zinc-blende GaAs in F-43m, C on As's site next to S on As's site, charge 0, atom: C with 4 Ga at 2.02 to 2.06 Å, part of the defect by DFT-r2SCAN -> net Bader charge on C in the ground state -1.24 e
bare β-Si3N4(0001), C atom (bonded to 3 H and C; one of 4 alike) of intact adsorbed Hf(NEtMe)4, coverage 0.67 per nm² by r2SCAN on r2SCAN+rVV10 geometries (remark: the surface is metastable, as it has a lower form; partly dissociated, with a bond stretched by over 18%) -> net Bader charge of the carbon atom in the ground state -0.04 e, Bader charge on C in the core-hole state, including the charge of the hole -1.11 e, adsorbate's uptake of Bader electrons in response to core ionisation (overstates the charge transfer) 0.13, spread of the C 1s initial-state shifts across like atoms (highest minus lowest) 0.25 eV
distorted form of the adsorbate-free c-TaN(100) surface, C atom (bonded to N and 5 Ta of the surface) of reacted CF2 (split into C (on N and Ta) and 2 × F (on Ta)), coverage 0.65 per nm² by r2SCAN on r2SCAN+rVV10 geometries (remark: the thin slab distorts; the surface is metastable, as it has a lower form; other products may be lower) -> net Bader charge of the carbon atom in the ground state -0.59 e, Bader charge on C in the core-hole state, including the charge of the hole -1.07 e, adsorbate's uptake of Bader electrons in response to core ionisation (overstates the charge transfer) 1.49
α-Al₂O₃ with a hydroxylated (0001) facet carrying terminal OH at 5.1 nm⁻² and bridged OH at 5.1 nm⁻², C atom (in C9H17N2Zr; bonded to H, 2 C and Zr; one of 5 alike) of the adsorbed product of the step O-H* + ZrCp(NMe2)3 → O-Zr(C5H5)(NMe2)2* + HNMe2, coverage 0.73 per nm² by r2SCAN on r2SCAN+rVV10 geometries (remark: the product may have lower forms) -> net Bader charge of the carbon atom in the ground state -0.20 e, Bader charge on C in the core-hole state, including the charge of the hole -1.29 e, adsorbate's uptake of Bader electrons in response to core ionisation (overstates the charge transfer) 0.08, spread of the C 1s initial-state shifts across like atoms (highest minus lowest) 0.17 eV
(101)-oriented α-cristobalite SiO₂ with a single-silanol surface concentration of 4.9 × 10¹⁴ cm⁻², C atom (in C5H5MgO3; bonded to H and 2 C; C-C 1.34 to 1.49 Å) of the adsorbed product of the step O-Mg(C5H5)* + O3 → O-Mg(C5H5O3)* (earlier: MgCp2 binds at O-H and loses Cp as CpH), coverage 0.61 per nm² by r2SCAN on r2SCAN+rVV10 geometries (remark: the product may have lower forms) -> net Bader charge of the carbon atom in the ground state 0.10 e, Bader charge on C in the core-hole state, including the charge of the hole -1.18 e, adsorbate's uptake of Bader electrons in response to core ionisation (overstates the charge transfer) 0.08
bare m-HfO₂(-111) surface, C atom (bonded to 3 H and N; one of 2 alike) of intact adsorbed HNMe2, coverage 0.76 per nm² by r2SCAN on r2SCAN+rVV10 geometries -> net Bader charge of the carbon atom in the ground state 0.33 e, Bader charge on C in the core-hole state, including the charge of the hole -0.79 e, adsorbate's uptake of Bader electrons in response to core ionisation (overstates the charge transfer) 0.11, spread of the C 1s initial-state shifts across like atoms (highest minus lowest) 0.20 eV
hydroxylated m-ZrO₂(-111) at a bridging OH coverage of 4.5 nm⁻², C atom (bonded to 3 H and C; one of 3 alike) of intact adsorbed NEt3, coverage 0.75 per nm² by r2SCAN on r2SCAN+rVV10 geometries -> net Bader charge of the carbon atom in the ground state -0.01 e, Bader charge on C in the core-hole state, including the charge of the hole -1.09 e, adsorbate's uptake of Bader electrons in response to core ionisation (overstates the charge transfer) 0.09, spread of the C 1s initial-state shifts across like atoms (highest minus lowest) 0.34 eV
4H-SiC, interstitial F atom complexed with a C self-interstitial, 4H polytype, charge -3 by DFT-r2SCAN -> net atomic charge from Bader analysis for one C atom 1.2 Å from the center of the defect -1.93 e, net atomic charge from Bader analysis for one Si atom 1.4 Å from the center of the defect 2.76 e, net atomic charge from Bader analysis for one C atom 1.6 Å from the center of the defect -2.10 e, net atomic charge from Bader analysis for one Si atom 2.1 Å from the center of the defect 2.79 e, average Bader charge of 2 C atoms 2.4 Å from the defect center -2.74 e, net atomic charge from Bader analysis for one Si atom 2.6 Å from the center of the defect 2.79 e
pristine tungsten (110) substrate, C atom (bonded to H, 2 C and Pt, and to W of the surface) of intact adsorbed Pt(MeCp)Me3, coverage 0.88 per nm² by r2SCAN on r2SCAN+rVV10 geometries (remark: partly dissociated, with a bond stretched by over 18%; at best metastable, as a reacted form is lower) -> net Bader charge of the carbon atom in the ground state -0.27 e, Bader charge on C in the core-hole state, including the charge of the hole -1.06 e, adsorbate's uptake of Bader electrons in response to core ionisation (overstates the charge transfer) 0.83
hydroxylated anatase TiO₂(001) surface (4.7 terminal OH/nm²), C atom (in C7H18NSi, which has no bond to the surface; bonded to 3 H and Si; C-Si 1.85 Å; one of 2 alike) of reacted trimethyl(pyrrolidino)silane (turned into C7H18NSi (with H from the slab, with no bond to the surface)), coverage 0.78 per nm² by r2SCAN on r2SCAN+rVV10 geometries (remark: the real surface's full reconstruction is left out; other products may be lower) -> net Bader charge of the carbon atom in the ground state -0.79 e, Bader charge on C in the core-hole state, including the charge of the hole -1.44 e, adsorbate's uptake of Bader electrons in response to core ionisation (overstates the charge transfer) 0.06
Ru(0001), with a full layer of H in fcc hollows, C atom (in a molecule with no bond to the surface; bonded to 3 H and N; one of 4 alike) of intact adsorbed SiMe2(NMe2)2, coverage 0.99 per nm² by r2SCAN on r2SCAN+rVV10 geometries (remark: at best metastable, as a reacted form is lower) -> net Bader charge of the carbon atom in the ground state 0.33 e, Bader charge on C in the core-hole state, including the charge of the hole -0.76 e, adsorbate's uptake of Bader electrons in response to core ionisation (overstates the charge transfer) 0.27
Si(100)-(2×1), with one F on each dimer atom, C atom (in C2H6N; bonded to 3 H and N; one of 2 alike) of reacted Ta(NMe2)5 (split into C8H24FN4Ta (with F from the slab, with no bond to the surface) and C2H6N (on Si)), coverage 0.85 per nm² by r2SCAN on r2SCAN+rVV10 geometries (remark: other products may be lower) -> net Bader charge of the carbon atom in the ground state 0.40 e, Bader charge on C in the core-hole state, including the charge of the hole -0.76 e, adsorbate's uptake of Bader electrons in response to core ionisation (overstates the charge transfer) 0.15, spread of the C 1s initial-state shifts across like atoms (highest minus lowest) 0.24 eV